Simulation summary

Calculations on Pb2HfNbO6 in P4/mmm ((110) plane strained biaxially by +2.4%, remaining dimensions unchanged) with PBEsol yield a density of states within about 0.2 eV of the Fermi level of 0.451 states/eV per atom, an energy relative to the unstrained cell of 19.30 meV/atom and a mean in-plane stress, positive in tension of 9.299 GPa.

Calculations on Al2MnNi in P4/mmm (-1.5% biaxial strain parallel to (100)) with PBE yield a density of states within about 0.2 eV of the Fermi level of 0.454 states/eV per atom, a mean Fermi velocity of 4.414 10⁵ m/s, a spin polarisation near the Fermi level of -21.31 %, a largest spin moment on one atom of 2.158 μB, an energy relative to the unstrained cell of 4.787 meV/atom and a mean in-plane stress, positive in tension of -3.881 GPa.

Calculations on silver aluminium telluride in Amm2 with LDA yield a density of states within about 0.2 eV of the Fermi level of 0.233 states/eV per atom and a mean Fermi velocity of 9.451 10⁵ m/s.

With PBEsol, we obtain for Ag6InSn in P4/mmm ((001) plane strained biaxially by -4.5%, remaining dimensions unchanged) a density of states within about 0.2 eV of the Fermi level of 0.278 states/eV per atom and a mean in-plane stress, positive in tension of -12.97 GPa.

In experiments on CoAl (Pm-3m), the Young's modulus is 294 GPa (B2). With PBEsol, we obtain for B2 cobalt aluminide in Pm-3m a density of states within about 0.2 eV of the Fermi level of 0.425 states/eV per atom, a mean Fermi velocity of 3.175 10⁵ m/s, a shear modulus (Hill average) of 117.6 GPa, a Young's modulus (Hill average) of 293.7 GPa, an elastic constant C11 of 300.9 GPa and an elastic constant C12 of 142.2 GPa.

With LDA, we obtain for CuSe in P4/nmm a density of states within about 0.2 eV of the Fermi level of 0.682 states/eV per atom and a mean Fermi velocity of 4.690 10⁵ m/s.

Calculations on a sheet of HfVSe4 with PBE yield a density of states within about 0.2 eV of the Fermi level of 0.688 states/eV per atom, a largest spin moment on one atom of 0.000 μB and a spin polarisation near the Fermi level of 74.57 %.

Calculations on Heusler Ni2MnSn in Fm-3m with r2SCAN yield a density of states within about 0.2 eV of the Fermi level of 0.506 states/eV per atom, a mean Fermi velocity of 5.754 10⁵ m/s, a spin polarisation near the Fermi level of -24.15 % and a largest spin moment on one atom of 3.729 μB.

Calculations on TaWS2Se2 in P3m1 (+1.2% biaxial strain parallel to (0001)) with PBE+D3(BJ) yield a density of states within about 0.2 eV of the Fermi level of 0.431 states/eV per atom, an energy relative to the unstrained cell of 4.148 meV/atom and a mean in-plane stress, positive in tension of 2.885 GPa.

With PBEsol, we obtain for KLaIrO4 in I4mm (+1.5% biaxial strain in the (110) plane, other dimensions held) a density of states within about 0.2 eV of the Fermi level of 0.550 states/eV per atom, an energy relative to the unstrained cell of 6.167 meV/atom and a mean in-plane stress, positive in tension of 4.947 GPa.

Calculations on manganese disulfide in Pnnm ((001) plane strained biaxially by +4.5%, remaining dimensions unchanged) with PBE (remark: doubtful) yield a density of states within about 0.2 eV of the Fermi level of 0.328 states/eV per atom.

Calculations on SnGe3 in P3m1 (uniaxial strain ∥ [0001]: -0.5%) with LDA yield a density of states within about 0.2 eV of the Fermi level of 0.178 states/eV per atom, an energy relative to the unstrained cell of 0.263 meV/atom and a uniaxial stress, positive in tension of -0.592 GPa.

Calculations on Ca2N in R-3m with optB88-vdW yield a density of states within about 0.2 eV of the Fermi level of 0.308 states/eV per atom and a mean Fermi velocity of 4.497 10⁵ m/s.

Calculations on copper antimony ditelluride in R-3m with WC yield a density of states within about 0.2 eV of the Fermi level of 0.337 states/eV per atom and a mean Fermi velocity of 8.395 10⁵ m/s.

With PBEsol, we obtain for CoPtPd2Si4 in Pm a density of states within about 0.2 eV of the Fermi level of 0.242 states/eV per atom.

With LDA, we obtain for AuCuSn2 in Pnnm (-1% uniaxial strain along [001]) a density of states within about 0.2 eV of the Fermi level of 0.315 states/eV per atom, an energy relative to the unstrained cell of 0.259 meV/atom and a uniaxial stress, positive in tension of -0.558 GPa.